Simulation summary

r²SCAN+rVV10 on rescaled rev-vdW-DF2 geometries predicts that B substituting for one Si atom at a depth of 1.6 Å in Ni/Si-terminated NiSi(010) (b < a < c setting) (remark: the same calculation in rev-vdW-DF2 missed its lab check on pure metals) has a substitution energy of B for Si (B referenced to gas-phase BH3 minus 3/2 H2, Si to solid Si) of 0.00 eV and a solute segregation energy (zero at the corresponding site 5.0 Å deep, negative where this site is more stable) of -0.20 eV.
HSE06 gives a Si dangling bond (backed by two O and one Si) with added Cl near the interface of SiO2 on Si0.75Ge0.25(110) strained to Si (a-SiO2 side of interface 1, d = 1.4 Å) (remark: one site in one model; shallow levels aren't counted; a lower structure may be missing) a defect charge q stable over the whole Si0.75Ge0.25 bandgap of 0.00 e.
PBEsol (partly with r²SCAN force constants) + T-matrix and Boltzmann transport predicts that Zr incorporated on the Ge sublattice in zinc-blende Ge0.5Si0.5 in No. 216 (ordered cell, q = 0, Zr relaxed off-site, n_def = 1e20 cm⁻³) (remark: the same calculation in r2SCAN missed its lab check; from a small supercell, whose images affect the defect strongly; the real, disordered material conducts heat much less well) has an average inverse relaxation time for phonon-defect scattering at 0.5 THz (mass term only) of 0.00080 ns⁻¹, an average inverse relaxation time for phonon-defect scattering at 1 THz (mass term only) of 0.015 ns⁻¹, an average inverse relaxation time for phonon-defect scattering at 1.5 THz (mass term only) of 0.10 ns⁻¹, an average inverse relaxation time for phonon-defect scattering at 2 THz (mass term only) of 0.70 ns⁻¹, an average inverse relaxation time for phonon-defect scattering at 3 THz (mass term only) of 6.1 ns⁻¹ and an average inverse relaxation time for phonon-defect scattering at 4 THz (mass term only) of 4.6 ns⁻¹.
ωB97X-D3(BJ) gives gaseous GeOBr⁺ (singlet, rearranged, cation of: bromooxogermanium) a harmonic frequency 1 of 3 (lowest to highest) of 161 1/cm, a harmonic frequency 2 of 3 (lowest to highest) of 645 1/cm and a harmonic frequency 3 of 3 (lowest to highest) of 728 1/cm.
optB88-vdW//rev-vdW-DF2 predicts that the reaction RuH(PF2)(PF3)2* → RuH(PF3)2* + PF2* on Ru(0001) (remark: this method puts whole depositions too far uphill; a bond is so stretched that an adsorbate may be little more than its pieces; a ligand is bound by another atom than usual) has a surface reaction energy ΔE, each adsorbate in its own cell of 0.43 eV.
PBEsol ΔSCF on r²SCAN geometries predicts that a pair made of the H interstitial and a N vacancy in β-silicon nitride (charge -2, on the N site with 3 Si at 1.73 to 1.74 Å, atom: Si with 1 H at 1.54 Å, 3 N at 1.95 to 2.08 Å and 2 Si at 2.41 Å, 1.1 Å from the defect) (remark: such values missed their lab check; the frozen core may make Si's shifts 10 to 20% too large) has a change in silicon 2p binding energy from its perfect-crystal value of -2.45 eV.
HSE06 on r²SCAN geometries gives a Ga atom (bonded to 4 O; to 6 O without the defect; 2.14 Å from the defect) at an O vacancy holding one H (charge +1; as H on metal; the missing O was bonded to 2 In, 1 Ga and 1 Zn; nearest metals In at 2.1 Å, Ga at 2.1 Å, In at 2.2 Å, Zn at 2.4 Å and Zn at 3.4 Å) in a-InGaZnO (In:Ga:Zn = 4:1:1) (remark: such values missed their lab check; a learned potential made the glass) a ⁷¹Ga quadrupole coupling C_Q (eQV_zz/h) of -26.5 MHz.
r²SCAN+rVV10 gives H2O adsorbed on a full inhibitor layer of (diethylamino)trimethylsilane (bound by SiMe3(NEt2) + H* → SiC3H9* + C4H11N; 2.5 per nm²) on amorphous HfO2 with 6.7×10¹⁴ OH/cm² (1.19 nm² of surface per supercell) (remark: this method missed its lab check on layers' densities and losses; one patch of a glass that a learned potential made) a molecular adsorption energy (negative if bound) of -0.81 eV.
ωB97M-V//ωB97X-D3(BJ) gives gaseous W(CO)(NO) (name: carbonyl(nitrosyl)tungsten) a GS spin multiplicity of 2.
r²SCAN+rVV10 gives orthorhombic (oIII, Pca2_1) Hf0.75Zr0.25O2 with 3.12% of its oxygen sites left vacant without charge compensation (σ = 0, one Hf24Zr8O62 SQS supercell, coherent polarization reversal with polar/spacer layer exchange) (remark: not checked against measurements; an electronic state is unsure) a half the switched polarization along c of 54.4 μC/cm².
r²SCAN+rVV10 gives O-adsorbed NiAl(110) (θ = 26.0 O/nm², initially adsorbate-free surface) (periodic surface cell, 0.92 nm² in area) (remark: a rebuilt layer, which a real surface needn't reach; this method missed its lab check on level shifts) a Φ of 8.13 eV and a change in work function from the unmodified surface of 3.26 eV.
r2SCAN gives a Ga atom (with a share of the trapped electrons; neighbours O at 1.89, 1.91 and 1.94 Å; nearest metal Zn at 2.70 Å; 1.74 Å from the defect) at an O vacancy (charge 0; the missing O was bonded to 2 In, 1 Ga and 1 Zn; nearest metals Zn at 1.7 Å, Ga at 1.7 Å, In at 2.6 Å, In at 3.0 Å and In at 3.7 Å) in amorphous In-Ga-Zn oxide (In:Ga:Zn = 3:2:1) (remark: such values missed their lab check; a learned potential made the glass) a ⁷¹Ga quadrupole coupling C_Q (eQV_zz/h) of 19.2 MHz and a quadrupolar asymmetry parameter ηQ of 0.40.